Simulation summary

| Compound | Space group | Case | observed | Method | Remark | Result |
|---|---|---|---|---|---|---|
| Mg<sub>6</sub>SeTe<sub>5</sub> | #164 | - | - | PET-MAD-S 1.6+D3(BJ) (machine-learned potential) | - | formation energy from the elements -1.1 eV/atom |
| Pb<sub>2</sub>S<sub>2</sub>SnTe | #156 | neutral S<sub>i</sub> center, 24-atom host supercell, chemical potentials taken from the elemental phases | - | r2SCAN meta-GGA | doubtful: it includes the strain energy of another functional's geometry | defect formation energy 1.2 eV |
| PdSe<sub>3</sub>Ta<sub>2</sub>Te<sub>3</sub> | - | 2D form | - | DFT (PBE) | - | formation energy from the elements -0.5 eV/atom |
| ordered AlP<sub>0.2</sub>As<sub>0.8</sub>(11-20) surface | #160 | 8.0 Å thick | - | HSEsol | - | calculated VBM–CBM gap 1.8 eV |
| CdSe | - | (110) film, about 9 Å thick, with Te for the outermost Se | - | DFT (PBEsol) | - | E<sub>vac</sub> − E<sub>CBM</sub> 4.0 eV |
| beta-NaS(11-20) surface | - | 11.3 Å thick | - | DFT (PBE) | - | calculated VBM–CBM gap 1.2 eV |
| ordered Cd<sub>0.2</sub>Zn<sub>0.8</sub>S<sub>0.8</sub>Se<sub>0.2</sub>(11-20) surface | #160 | 3.9 Å thick | - | DFT (PBE) | - | surface energy σ 0.2 J m-2 |
| beta-Ge<sub>3</sub>N<sub>4</sub>(0001) surface | #176 | 4.7 Å thick | - | DFT (PBE) | - | ionization energy 6.1 eV |
| TiW<sub>7</sub> | #65 | Ta<sub>W</sub> center (site 1 of 4), dopant: Ta, 3.57% | - | DFT (PBEsol) | - | average DOS within approximately ±0.4 eV of the Fermi level 0.586 states/eV per atom |
| RhZr<sub>2</sub>(101) surface | #140 | 6.3 Å thick | - | r2SCAN meta-GGA | - | average DOS within approximately ±0.2 eV of the Fermi level 1.212 states/eV per atom |
| CCrNTi(11-20) surface | #160 | 8.9 Å thick | - | DFT (PBEsol) | not the ground state | work function φ 3.9 eV |
| cubic perovskite BaO<sub>3</sub>Sn | - | - | band gap = 3.2 eV (perovskite) | DFT (PBE) | - | calculated VBM–CBM gap 0.4 eV |